Simulation summary

Ga3As2Sb (space group I-4m2) / DFT-PBEsol / density: 5.415 g/cm³ / mean distance to the nearest neighbour: 2.498 Å / lattice constant a: 4.115 Å / lattice constant c: 17.41 Å / mean distance from the Ga site to its 4 nearest neighbours: 2.519 Å
fcc aluminum, biaxial ε∥ = +1%, (001) plane / DFT-PBEsol / density: 2.726 g/cm³ / mean distance to the nearest neighbour: 2.848 Å / shortest distance from Al to its first shell of neighbours: 2.848 Å / longest distance from Al to its first shell of neighbours: 2.867 Å / strain normal to the (001) plane: -0.392 %; vs experiment: unstrained Al (fcc, Fm-3m): density 2.7 g/cm³
tetragonal Ti2ZrSi2 (space group I4/mmm, No. 139) / DFT-PBEsol / density: 4.956 g/cm³ / mean distance to the nearest neighbour: 2.521 Å / lattice constant a: 3.760 Å / lattice constant c: 11.52 Å / mean distance from the Ti site to its 4 nearest neighbours: 2.556 Å
SrAl2HfO6 (space group P4/mmm) / DFT-r2SCAN / density: 6.959 g/cm³ / mean distance to the nearest neighbour: 1.971 Å / lattice constant a: 3.674 Å / lattice constant c: 7.353 Å / mean distance from the Hf site to its 12 nearest neighbours: 2.487 Å